We ran DD-r2SCAN on C in an interstitial position in α-Al$_2$O$_3$ (net spin 1 μB at charge +1 and 0 μB at charge 0, in a metastable form at charge +1) (remark: one charge is never the lowest (negative U); a lower electronic state was found) and found that its ΔQ (+1/0) is 1.34 amu^½ Å and its largest shift in atomic position between the relaxed +1 and 0 charge states is 0.10 Å.
We ran ωB97M-V//ωB97X-D3(BJ) on GaBr$_2$I⁻(g) → GaBr$_2$(g) + I⁻(g) (remark: not checked against measurements) and found that its ΔE$_{diss}$(0 K) is 1.91 eV.
We ran ωB97M-V/SMD//B3LYP-D4 on the cleavage of the Si–O bond by H$_3$PO$_4$ in water for the Si(OSiH$_3$)(OH)$_2$-OSiH$_3$ cluster model of SiO$_2$ (3 further explicit waters, etchant at 1 mol/L, associative path) (remark: this method missed its lab check; in ωB97M-V/SMD it lies below a neighboring minimum, so is no barrier from that side) and found that its ΔG at 25 °C from the separated reactants to the first transition state (Si–O bond formation with hydrogen transfer) is 53.5 kJ mol⁻¹ and its free energy of the third transition state (Si-O bond breaking) with respect to the isolated reactants at 25 °C is 55.0 kJ mol⁻¹.
We ran rev-vdW-DF2 on the C2 adsorbate on the silicon-terminated (111) face of CoSi$_2$ already covered by 16.1 additional silicon atoms per square nanometer (1.12 nm² cell) and found that its q$_{ads}$ (Bader) is -1.50 e, its work function change upon adsorption, ΔΦ is 0.07 eV and its largest harmonic frequency of the adsorbed species is 1870 cm-1.
When an ordered monolayer of the thiol C10H5F17S (R-SH → RS* + H*, R = 1H,1H,2H,2H-perfluorodecyl, H* on a surface anion) on bare wurtzite ZnO(10-10) (2.98 molecules per nm², 1 per cell) is calculated with rev-vdW-DF2 (remark: this kind of calculation missed its lab check; such changes were mostly too negative), the work function change upon coating (vacuum level shift, no band bending) is 0.34 eV.
We ran r2SCAN + a Boltzmann size-effect model on D022 HfGa$_3$ ((100) top surface, current in that plane and perpendicular to [010], single crystal with fully diffuse surfaces) (remark: not checked against measurements; its bulk resistivity comes from a calculation that missed its lab check) and found that its resistivity of a 5 nm wide square wire at 295 K is 38.9 uOhm cm, its resistivity of a 10 nm wide square wire at 295 K is 25.8 uOhm cm and its resistivity of a 20 nm wide square wire at 295 K is 19.0 uOhm cm.
When the reaction Al(C2H5)3Cl* + TiCpCl2* → Ti(C2H5)CpCl2* + Al(C2H5)2Cl* on Al-terminated γ-TiAl(110) is calculated with harmonic transition-state theory on r2SCAN+rVV10//rev-vdW-DF2 (remark: the same calculation in rev-vdW-DF2 missed its lab check on barriers; a lower path, on which other bonds change too, may exist; only an estimate, as no saddle converged; the slab's lower magnetic state isn't used; further bonds break past the saddle), the common logarithm of the rate constant of the back reaction in s⁻¹ per site, at 300 °C and unit coverages is -0.8.
We ran HSE06 on a Si atom (bonded to 1 H at 1.47 Å and 3 C at 1.86 to 1.89 Å; 0.4 Å into the 4H-SiC from the interface) in a stack of SiO$_2$ on (1$\bar{1}$00)-oriented SiC (4H polytype) (remark: one small model of the interface) and found that its ground-state IAO charge of Si is 0.90 e.
When a free neutral Re atom (lowest spin-unrestricted state found) is calculated with scalar-relativistic r2SCAN, the highest occupied orbital energy is -4.91 eV.
We ran r2SCAN on the 36 Zn atoms in amorphous In-Ga-Zn-O (In:Ga:Zn = 5:1:6) (defect-free, quenched sample 2) (remark: not checked against measurements; a learned potential made the glass) and found that its initial-state contribution to the zinc 1s binding-energy shift, averaged over the 29 atoms bonded to 4 O and referenced to the average of all zinc atoms is 0.01 eV and its initial-state contribution to the zinc 1s binding-energy shift, averaged over the 7 atoms bonded to 5 O and referenced to the average of all zinc atoms is -0.05 eV.
When Si nitride Si-N bond cleavage by OH⁻ (Si(OH)$_3$-NH$_2$ cluster, aqueous phase) (3 further explicit waters, etchant at 1 mol/L, associative path) is calculated with DLPNO-CCSD(T)/CBS//B3LYP-D4 plus ωB97M-V/SMD solvation (remark: this method missed its lab check), the free energy of the pre-reaction complex with respect to the isolated reactants at 25 °C is -4.3 kJ mol⁻¹, the free energy of the Si–O bond-forming transition state TS1 relative to the isolated reactants at 25 °C is 44.3 kJ mol⁻¹, the ΔG(INT1, adduct) at 25 °C relative to separated reactants is 16.2 kJ mol⁻¹, the Gibbs free energy of the second transition state (H transfer) relative to the separated reactants at 25 °C is 32.3 kJ mol⁻¹, the free energy of intermediate 2 (an adduct) with respect to the isolated reactants at 25 °C is 5.5 kJ mol⁻¹ and the free energy of the H-transfer transition state TS3 relative to the isolated reactants at 25 °C is 11.5 kJ mol⁻¹.
We ran scalar-relativistic r2SCAN on a two-atom system of uncharged Be and Nb in free space (lowest electronic state found, the interaction energy over the bare nuclei's repulsion) (remark: not checked against measurements) and found that its screening function χ at an internuclear separation of 0.1 Å is 0.474, its screening function χ at an internuclear separation of 0.125 Å is 0.408, its screening function χ at an internuclear separation of 0.15 Å is 0.354, its screening function χ at an internuclear separation of 0.2 Å is 0.275, its screening function χ at an internuclear separation of 0.25 Å is 0.223 and its screening function χ at an internuclear separation of 0.3 Å is 0.184.